DFT results

Formula & Space group & Case & Method & Result \\
\hline
SrCd2Sb2 & P-3m1 & temperature: 300, doping: 20 & DFT-r2SCAN & n-type Fermi surface complexity factor Nv*K* at 10²⁰ cm⁻³ and 300 K 1.8; thermoelectric power factor (PF) anisotropy ratio, best/worst axis, with electron doping optimized for the best axis (T = 300 K) 84.9; complexity factor Nv*K* at a hole doping level of 10²⁰ cm⁻³ and T = 300 K 1.8; best-to-worst-axis S²σ ratio at room temperature, at the hole concentration that maximizes the best-axis S²σ 1.3; dual-sign Seebeck coefficient at room temperature 0.0 uV/K \\
tetragonal AuInSe₂ & I-42m, No. 121 & temperature: 300, doping: 20 & DFT-r2SCAN & n-type Fermi surface complexity factor Nv*K* at 10²⁰ cm⁻³ and 300 K 0.8; thermoelectric power factor (PF) anisotropy ratio, best/worst axis, with electron doping optimized for the best axis (T = 300 K) 1.1; complexity factor Nv*K* at a hole doping level of 10²⁰ cm⁻³ and T = 300 K 2.1; best-to-worst-axis S²σ ratio at room temperature, at the hole concentration that maximizes the best-axis S²σ 5.7 \\
orthorhombic Ba₂ZnAs₂ & Ibam, No. 72 & temperature: 300, doping: 20 & DFT-r2SCAN & n-type Fermi surface complexity factor Nv*K* at 10²⁰ cm⁻³ and 300 K 1.3; thermoelectric power factor (PF) anisotropy ratio, best/worst axis, with electron doping optimized for the best axis (T = 300 K) 6.5; complexity factor Nv*K* at a hole doping level of 10²⁰ cm⁻³ and T = 300 K 7.8; best-to-worst-axis S²σ ratio at room temperature, at the hole concentration that maximizes the best-axis S²σ 21.6 \\
monoclinic TlIn₅Se₇ & P2₁/m, No. 11 & temperature: 300, doping: 20 & DFT-r2SCAN & n-type Fermi surface complexity factor Nv*K* at 10²⁰ cm⁻³ and 300 K 1.9; thermoelectric power factor (PF) anisotropy ratio, best/worst axis, with electron doping optimized for the best axis (T = 300 K) 1.4; complexity factor Nv*K* at a hole doping level of 10²⁰ cm⁻³ and T = 300 K 0.7; best-to-worst-axis S²σ ratio at room temperature, at the hole concentration that maximizes the best-axis S²σ 3.0 \\
tetragonal Sr₅Pb₃ & I4/mcm, No. 140 & temperature: 300, doping: 20 & DFT-r2SCAN & n-type Fermi surface complexity factor Nv*K* at 10²⁰ cm⁻³ and 300 K 2.3; complexity factor Nv*K* at a hole doping level of 10²⁰ cm⁻³ and T = 300 K 1.6; dual-sign Seebeck coefficient at room temperature 2 uV/K \\
orthorhombic K₂CuVSe₄ & Fddd, No. 70 & temperature: 300, doping: 20 & DFT-r2SCAN & n-type Fermi surface complexity factor Nv*K* at 10²⁰ cm⁻³ and 300 K 1.5; thermoelectric power factor (PF) anisotropy ratio, best/worst axis, with electron doping optimized for the best axis (T = 300 K) 35.8; complexity factor Nv*K* at a hole doping level of 10²⁰ cm⁻³ and T = 300 K 2.3; best-to-worst-axis S²σ ratio at room temperature, at the hole concentration that maximizes the best-axis S²σ 59.2 \\
orthorhombic ScInTe₃ & Cmc2₁, No. 36 & temperature: 300, doping: 20 & DFT-r2SCAN & n-type Fermi surface complexity factor Nv*K* at 10²⁰ cm⁻³ and 300 K 4.1; thermoelectric power factor (PF) anisotropy ratio, best/worst axis, with electron doping optimized for the best axis (T = 300 K) 369.2; complexity factor Nv*K* at a hole doping level of 10²⁰ cm⁻³ and T = 300 K 1.0; best-to-worst-axis S²σ ratio at room temperature, at the hole concentration that maximizes the best-axis S²σ 1.9 \\